AlCo5IrMo in Amm2, orthorhombic, (100)-plane biaxial strain: -1% by rSCAN (remark: doubtful: the average over energy may be far from the value at the Fermi level itself, and can even change the other way) → density of states within about 0.2 eV of the Fermi energy 1.097 states/eV per atom
PtV2Nb2 in Pm, monoclinic, 55% unlike-species pairs, Pm ordering by PBEsol → cell volume per atom 15.2 Å3/atom
carbon dioxide (CO2) in Pa-3, cubic by HSE06+D3 → conduction-band effective mass 0.71 m_e
hexagonal lanthanum oxysulphide, (0001)-plane biaxial strain: +3% by r²SCAN (remark: without LO-TO splitting) → highest Γ-point phonon frequency 427 1/cm
Ga5InBAs7 in R3m, rhombohedral by PET-OMAD-S (machine-learned potential) → cell volume per atom 22.1 Å3/atom
MnFe3Co3Pt in Pmm2, +1.6% biaxial strain in the (010) plane by MACE-MPA-0 (machine-learned potential) → cell volume per atom 12.5 Å3/atom
TeAsI in P3m1, trigonal by PBEsol+D3(BJ) → bulk modulus 38 GPa
VLuAsO in Pmma, orthorhombic by r²SCAN → conduction-band effective mass 1.19 m_e
AlIn2PAs2 in P3m1, trigonal, pressure: 6 GPa by r²SCAN → calculated band gap 1.30 eV
In5Al3Pd2Ce in Cm, monoclinic by HSE06 → calculated band gap 0.00 eV
Ga2Al2BAs5 in P1, P1 order with 63% unlike pairs by PBEsol (remark: doubtful: it relaxed to a cell whose proportions differ from the given one's by over 8%) → hole effective mass (harmonic mean over directions) 0.162 m_e, ΔE relative to the Cm ordered structure (58% unlike pairs) -0.045 meV per atom
HgCu2GeSe2Te2 in Amm2, orthorhombic by PET-MAD-S 1.6 (machine-learned potential) → aggregate shear-wave velocity V_S 1.814 km s⁻¹, θ_D^el 204.4 K
vacancy-ordered double perovskite cesium hexaiodozirconate, lattice parameters set to Cs2UI6 values by PBEsol+SOC → calculated band gap 1.56 eV
BiSc2SbSe6 in Cm, monoclinic by r²SCAN+rVV10+SOC → hole effective mass (harmonic mean over directions) 0.413 m_e
Pd3Pt2Fe3 in P-4m2, tetragonal by WC (remark: doubtful: it includes the strain energy of another functional's geometry) → formation enthalpy -0.10 eV/atom
Al5Sb3Se3 in Pmm2, orthorhombic, +2.4% strain along the [010] axis, no transverse cell relaxation by SevenNet-l3i5 (machine-learned potential) → energy relative to the unstrained structure 3.206 meV per atom, uniaxial stress (tension positive) 1.416 GPa